AlB3N2P2 in P-6m2 by rev-vdW-DF2 (remark: doubtful) -> cell length c 13.38 Å
In2Ga6Se5S3 in P3m1 by HSE06@PBE -> calculated direct gap E_g,dir 1.479 eV
orthorhombic PHF2 in No. 19, -1% biaxial strain in the (001) plane by r2SCAN+D3(BJ) -> first-shell F bond distance (max.) 1.612 Å, lattice strain Δd/d_0 of the (001) planes 0.314 %
trigonal ordered Si1.5Ge0.5C in No. 156, at 4 GPa by GGA-PBEsol -> volume change -2.522 %
hexagonal BaBPF10 in No. 189 by PET-OMAD-S (machine-learned potential) -> mean atomic volume 15 Å3/atom
orthorhombic RuPtPdNi in No. 47 by PET-OMat-S (machine-learned potential) -> G_Hill 88.61 GPa, Hill-averaged Young's modulus 234.2 GPa, VRH Poisson's ratio 0.322, isotropic aggregate V_P 4.950 km s⁻¹, aggregate shear-wave velocity V_S 2.538 km s⁻¹, θ_D^el 351.9 K
SrHf2W2S6 in P4/mmm by PET-OMAD-S (machine-learned potential) -> mean atomic volume 19 Å3/atom
monoclinic SnPS3 in No. 7 by r²SCAN -> reciprocal of the direction-averaged inverse hole effective mass 0.749 m_0
hexagonal Sr3Hg3As2P in No. 174 by PET-OMat-S (machine-learned potential) -> lowest zone-center optical phonon frequency (negative if imaginary) -72.36 cm^-1
rhombohedral MgZn4Se3Te2 in No. 160, on the lattice of MgCd4Se3Te2 by PBE+D4 (remark: doubtful: the gap is so narrow that the bands may be inverted) -> CBM effective mass 0.07 m_0
rhombohedral InScZnO4 in No. 160 by RPBE -> calculated electronic band gap 2.1 eV
rhombohedral RbBiO2 in No. 166 by GGA-PBE -> calculated electronic band gap 0.9 eV
orthorhombic VPtNi in No. 47, -3% biaxial strain in the (001) plane by GGA-PBE -> calculated electronic band gap 0.0 eV
monoclinic ordered Ga2S1.5Te1.5 in No. 12, on the lattice of As4S3Te3 by r2SCAN+rVV10 -> N(E) within ~0.2 eV of E_F 0.188 states/eV per atom
trigonal Al2NP in No. 156, +1% biaxial strain in the (0001) plane by GGA-PBEsol -> lattice strain Δd/d_0 of the (0001) planes -0.509 %
tetragonal ordered Cd0.5Zn0.5O in No. 115, +0.75% uniaxial strain along [100] by CHGNet 0.3.0 (machine-learned potential) -> strain-induced change in total energy 0.188 meV/atom, applied uniaxial stress (σ > 0 for tension) 0.557 GPa